First-principles data

Substitutional chromium on the silicon site (Cr_Si) in CdZnSi₂P₄ in I4̄ was studied in the study of a defect (r²SCAN, along one configuration coordinate), where its FWHM of the defect emission band at room temperature equals 0.27 eV and its defect Huang-Rhys factor S equals 7.6.

YCuSn₂ in P4/nmm was studied in r2SCAN, where its E_f equals -0.48 eV/atom.